SnO2:W (P42/mnm, 3.12% of Sn sites, [W] = 8.6×10²⁰ cm⁻³), neutral dopants in a periodic supercell, undoped r2SCAN lattice parameters, without SOC by TASK on r2SCAN geometries (remark: not checked against measurements; dopant states pin the Fermi level, so the carrier count is an estimate) -> mean energy of the third-lowest majority-spin W d level in the conduction band (above the valence band edge) 3.83 eV, bottom of the third-lowest majority-spin W d level in the conduction band (above the valence band edge) 3.82 eV, top of the third-lowest majority-spin W d level in the conduction band (above the valence band edge) 3.84 eV, filling of the third-lowest majority-spin W d level in the conduction band 0.0 %, share on W of the third-lowest majority-spin W d level in the conduction band 75 %
R3m-phase InGaZnO4 doped on the Ga site at W/(W + Ga) = 25 at.% (3.1×10²¹ W atoms/cm³), crystal with separate Ga and Zn layers, neutral dopants in a periodic supercell, undoped r2SCAN lattice parameters, Cs site symmetry, without SOC by LAK on r2SCAN geometries (remark: not checked against measurements; another form is close in energy, and other methods may prefer it; its carriers are neither clearly free nor bound) -> mean energy of the third-lowest majority-spin W d level in the conduction band (above the valence band edge) 3.94 eV, bottom of the third-lowest majority-spin W d level in the conduction band (above the valence band edge) 3.26 eV, top of the third-lowest majority-spin W d level in the conduction band (above the valence band edge) 4.30 eV, filling of the third-lowest majority-spin W d level in the conduction band 0.0 %, share on W of the third-lowest majority-spin W d level in the conduction band 61 %